Simulation summary

diamond-cubic Ge [Fd-3m], S on Ge's site next to interstitial O, at the measured lattice, charge +1, Cs symmetry, atom: the defect's S, with 4 Ge and 1 O as neighbours by r2SCAN (remark: the cell may be too small) → largest principal self-force constant with all other atoms frozen 10.1 eV/Å², intermediate principal value of the onsite force-constant tensor Φ_ii (all other atoms clamped) 4.23 eV/Å², self-force constant along the softest principal axis with the rest of the lattice frozen 3.20 eV/Å²
wurtzite zinc monoxide [P63mc, #186], sulfur on the oxygen site adjacent to copper on the zinc site, charge +2, C1 symmetry, atom: the defect's S, with 1 O, 1 Cu and 2 Zn as neighbours by r2SCAN → largest principal self-force constant with all other atoms frozen 21.2 eV/Å², intermediate principal value of the onsite force-constant tensor Φ_ii (all other atoms clamped) 15.5 eV/Å², self-force constant along the softest principal axis with the rest of the lattice frozen 10.5 eV/Å²
wurtzite aluminium nitride [P63mc, #186], boron on the aluminum site adjacent to boron on the aluminum site, charge +1, C1 symmetry, atom: the defect's B with the shorter distance to its nearest N, with 3 N as neighbours by r2SCAN → largest principal self-force constant with all other atoms frozen 27.3 eV/Å², intermediate principal value of the onsite force-constant tensor Φ_ii (all other atoms clamped) 26.9 eV/Å², self-force constant along the softest principal axis with the rest of the lattice frozen 17.7 eV/Å²
hafnium zirconate (HfZrO4) [Pc, #7], tungsten on the hafnium site adjacent to nitrogen on the oxygen site, polar orthorhombic phase, Hf and Zr in alternate (001) planes, charge 0, at a 3-fold site of O, C1 symmetry, atom: the defect's N, with 1 W, 1 Hf, 1 Zr and 3 O as neighbours by r2SCAN → largest principal self-force constant with all other atoms frozen 43.4 eV/Å², intermediate principal value of the onsite force-constant tensor Φ_ii (all other atoms clamped) 9.68 eV/Å², self-force constant along the softest principal axis with the rest of the lattice frozen 6.04 eV/Å²
h-boron nitride [P63/mmc, #194], nitrogen vacancy adjacent to carbon on the boron site, at the measured lattice, charge 0, Cs symmetry, atom: the defect's C, with 2 N as neighbours by r2SCAN → largest principal self-force constant with all other atoms frozen 41.4 eV/Å², intermediate principal value of the onsite force-constant tensor Φ_ii (all other atoms clamped) 33.2 eV/Å², self-force constant along the softest principal axis with the rest of the lattice frozen 11.1 eV/Å²
CuAu-I ordered InGaAs2 [P-4m2, #115], hydrogen in an interstitial position adjacent to the indium vacancy, In and Ga in alternate (001) planes (the real alloy is mostly random), charge -2, Cs symmetry, atom: the defect's H, with 1 As as neighbours by r2SCAN → largest principal self-force constant with all other atoms frozen 17.0 eV/Å², intermediate principal value of the onsite force-constant tensor Φ_ii (all other atoms clamped) 1.22 eV/Å², self-force constant along the softest principal axis with the rest of the lattice frozen 0.90 eV/Å², ΔZPE (H − D, harmonic approximation) 58 meV
wurtzite GaN [P63mc], Sc on Ga's site next to interstitial N, charge 0, C1 but nearly Cs symmetry, atom: the defect's N, with 1 N, 1 Ga and 1 Sc as neighbours by r2SCAN → largest principal self-force constant with all other atoms frozen 56.3 eV/Å², intermediate principal value of the onsite force-constant tensor Φ_ii (all other atoms clamped) 22.0 eV/Å², self-force constant along the softest principal axis with the rest of the lattice frozen 1.06 eV/Å²
bixbyite In2O3 [Ia-3], N on O's site next to Zn on In's site, charge +4, C1 symmetry, atom: the defect's N, with 2 O and 1 Zn as neighbours by r2SCAN (remark: the defect has a further local mode, which wasn't calculated) → largest principal self-force constant with all other atoms frozen 57.5 eV/Å², intermediate principal value of the onsite force-constant tensor Φ_ii (all other atoms clamped) 55.8 eV/Å², self-force constant along the softest principal axis with the rest of the lattice frozen 2.40 eV/Å²
m-zirconium(IV) oxide, magnesium on the zirconium site, charge 0, C1 symmetry, atom: the defect's Mg, with 7 O as neighbours by r2SCAN → largest principal self-force constant with all other atoms frozen 12.9 eV/Å², intermediate principal value of the onsite force-constant tensor Φ_ii (all other atoms clamped) 6.45 eV/Å², self-force constant along the softest principal axis with the rest of the lattice frozen 5.93 eV/Å²
hexagonal lanthanum sesquioxide [P-3m1, #164], oxygen vacancy adjacent to aluminum on the lanthanum site, charge 0, at a 4-fold site of O, C1 but nearly Cs symmetry, atom: the defect's Al, with 3 O as neighbours by r2SCAN → largest principal self-force constant with all other atoms frozen 16.6 eV/Å², intermediate principal value of the onsite force-constant tensor Φ_ii (all other atoms clamped) 13.9 eV/Å², self-force constant along the softest principal axis with the rest of the lattice frozen 11.4 eV/Å²
hafnium(IV) silicate (HfSiO4) [I41/amd, #141], fluorine on the oxygen site adjacent to aluminum on the silicon site, charge 0, Cs symmetry, atom: the defect's Al, with 3 O and 1 F as neighbours by r2SCAN → largest principal self-force constant with all other atoms frozen 48.6 eV/Å², intermediate principal value of the onsite force-constant tensor Φ_ii (all other atoms clamped) 29.4 eV/Å², self-force constant along the softest principal axis with the rest of the lattice frozen 20.4 eV/Å²
4H-carborundum, chlorine on the carbon site, 4H polytype, charge +2, Cs symmetry, atom: the defect's Cl, with 4 Si as neighbours by r2SCAN → largest principal self-force constant with all other atoms frozen 11.4 eV/Å², intermediate principal value of the onsite force-constant tensor Φ_ii (all other atoms clamped) 11.1 eV/Å², self-force constant along the softest principal axis with the rest of the lattice frozen 8.99 eV/Å²
cubic gallium monophosphide, phosphorus on the gallium site, charge 0, C3v symmetry, atom: the defect's P, with 3 P as neighbours by r2SCAN → largest principal self-force constant with all other atoms frozen 14.2 eV/Å², intermediate principal value of the onsite force-constant tensor Φ_ii (all other atoms clamped) 14.2 eV/Å², self-force constant along the softest principal axis with the rest of the lattice frozen 5.12 eV/Å²
cubic Sc2O3 [Ia-3], N on O's site next to N on O's site, charge +3, C1 symmetry, atom: one of the defect's two N, with 1 N and 3 Sc as neighbours by r2SCAN → largest principal self-force constant with all other atoms frozen 93.2 eV/Å², intermediate principal value of the onsite force-constant tensor Φ_ii (all other atoms clamped) 7.67 eV/Å², self-force constant along the softest principal axis with the rest of the lattice frozen 0.96 eV/Å²
monoclinic gallium sesquioxide, sulfur on the oxygen site adjacent to beryllium on the gallium site, charge +1, at a 4-fold site of Ga and a 3-fold site of O, C1 symmetry, atom: the defect's S, with 1 O, 1 Be and 2 Ga as neighbours by r2SCAN → largest principal self-force constant with all other atoms frozen 22.5 eV/Å², intermediate principal value of the onsite force-constant tensor Φ_ii (all other atoms clamped) 16.6 eV/Å², self-force constant along the softest principal axis with the rest of the lattice frozen 10.5 eV/Å²
rhombohedral perovskite lanthanum aluminium oxide, nitrogen on the oxygen site adjacent to magnesium on the aluminum site, charge +4, C1 symmetry, atom: the defect's Mg, with 5 O as neighbours by r2SCAN → largest principal self-force constant with all other atoms frozen 18.2 eV/Å², intermediate principal value of the onsite force-constant tensor Φ_ii (all other atoms clamped) 18.0 eV/Å², self-force constant along the softest principal axis with the rest of the lattice frozen 16.4 eV/Å²